BaCuAsS4 [I-4], neutral V_As, 28-atom cell by r2SCAN+D3(BJ)-ATM -> total magnetization of the cell 0.996 Bohr magnetons, maximum site-projected spin moment 0.239 Bohr magnetons
6H-Ba3CaRu2O9, Mo_Ru, 1 in 4 by r2SCAN+rVV10 (remark: not the ground state) -> total magnetization of the cell 6 Bohr magnetons, maximum site-projected spin moment 1.272 Bohr magnetons
alpha-La2W2O9, Ba_La (site 2 of 2), 1 in 4 by DFT-PBEsol -> total magnetization of the cell 1 Bohr magnetons, maximum site-projected spin moment 0.389 Bohr magnetons
NaCl-type cadmium monosulfide, Fe_Cd, 1 in 27 by DFT-PBEsol (remark: doubtful: the moment doesn't fit the electron count, so bands are partly filled on this k-mesh) -> total magnetization of the cell 4.75 Bohr magnetons, maximum site-projected spin moment 3.615 Bohr magnetons
InAlI4 [P21/m], neutral In vacancy, 24-atom cell by TASK -> total magnetization of the cell 1 Bohr magnetons, maximum site-projected spin moment 0.363 Bohr magnetons
LiCdPSe4 [I-4], neutral V_P, 35-atom cell by DFT-PBEsol -> total magnetization of the cell 1 Bohr magnetons, maximum site-projected spin moment 0.206 Bohr magnetons
alpha-cristobalite germanium(IV) oxide [P4_12_12], neutral V_Ge, 24-atom cell by DFT-PBEsol -> total magnetization of the cell 4 Bohr magnetons, maximum site-projected spin moment 0.810 Bohr magnetons
LiNbO2 [P63/mmc], Cd substituting for Nb, 1 in 8 by SCAN+rVV10 (remark: doubtful: the moment doesn't fit the electron count, so bands are partly filled on this k-mesh) -> total magnetization of the cell 1.319 Bohr magnetons, maximum site-projected spin moment 0.258 Bohr magnetons
reidite (zirconium(IV) silicate) [I4_1/a], Li_Si, 1 in 4 by OFR2 -> total magnetization of the cell 3 Bohr magnetons, maximum site-projected spin moment 0.559 Bohr magnetons
MnPt4Pd3 [I4/mmm], neutral Pt-on-Mn antisite, 32-atom cell by hybrid DFT (HSE06) (remark: doubtful) -> total magnetization of the cell 24.59 Bohr magnetons
beta-cristobalite silicon(IV) oxide [I-42d], Bi_Si, 25% Bi by optB88-vdW -> total magnetization of the cell 1 Bohr magnetons, maximum site-projected spin moment 0.270 Bohr magnetons
chalcopyrite CdSnP2 [I-42d], Ta substituting for Sn, 1 in 8 by DFT-PBEsol (remark: doubtful: the k-mesh, or the interpolation on it, may be too coarse) -> total magnetization of the cell 0.926 Bohr magnetons
Mn2InTaO6 [R3], neutral Mn-on-In antisite, 40-atom cell by DFT (r2SCAN) -> total magnetization of the cell 6 Bohr magnetons, maximum site-projected spin moment 4.334 Bohr magnetons
BaOsF6 [R-3m], La_Ba, 1 in 4 by DFT (r2SCAN) -> total magnetization of the cell 7 Bohr magnetons, maximum site-projected spin moment 1.111 Bohr magnetons
KBa2TlI6 [R3], Cs_Ba (site 1 of 2), 1 in 8 by DFT (r2SCAN) -> total magnetization of the cell 1 Bohr magnetons, maximum site-projected spin moment 0.230 Bohr magnetons
SnTiO3, neutral Ti vacancy in a sheet, 30-atom cell by DFT-PBEsol -> total magnetization of the cell 0.000 Bohr magnetons, maximum site-projected spin moment 0.135 Bohr magnetons
Cu3PS2Se2 [Pmn2_1], Bi_Se (site 1 of 2), 1 in 8 by DFT (LDA) (remark: doubtful) -> total magnetization of the cell 0.412 Bohr magnetons, maximum site-projected spin moment 0.085 Bohr magnetons
Ba2H3Br [P-3m1], O_H (12-fold site), 16.7% O by PBEsol+D3(BJ) -> total magnetization of the cell 0.952 Bohr magnetons, maximum site-projected spin moment 0.354 Bohr magnetons
zinc aluminate spinel [Fd-3m], Ti_Zn, 1 in 8 by DFT-PBEsol (remark: doubtful: the moment doesn't fit the electron count, so bands are partly filled on this k-mesh) -> total magnetization of the cell 1.894 Bohr magnetons, maximum site-projected spin moment 1.220 Bohr magnetons
ordered Mg0.25Zn0.75O [C2/m], Ni_Zn (site 2 of 2), 16.7% Ni by PBEsol+SOC -> total magnetization of the cell 2.01 Bohr magnetons, maximum site-projected spin moment 1.536 Bohr magnetons, maximum on-site orbital magnetic moment (absolute value) 0.183 Bohr magnetons
8H-zinc monosulfide, vanadium atom occupying a zinc lattice site (site 2 of 4), 1 in 24 by DFT (r2SCAN) -> total magnetization of the cell 3 Bohr magnetons, maximum site-projected spin moment 2.389 Bohr magnetons
chalcopyrite copper aluminum selenide, Pd_Cu, 1 in 16 by TM -> total magnetization of the cell 1 Bohr magnetons, maximum site-projected spin moment 0.463 Bohr magnetons
Mg3Zn5S5Te3 [P3m1], neutral O interstitial, 48-atom cell by DFT (r2SCAN) (remark: doubtful) -> total magnetization of the cell 0.423 Bohr magnetons, maximum site-projected spin moment 0.070 Bohr magnetons
GeS2 (germanium disulphide) [I-42d], vanadium atom occupying a germanium lattice site, 1 in 16 by DFT (LDA) -> total magnetization of the cell 1 Bohr magnetons, maximum site-projected spin moment 0.849 Bohr magnetons